First-principles data

AlBr3 (C2/m) was studied in HSE06@PBE, where its calculated energy gap equals 4.75 eV.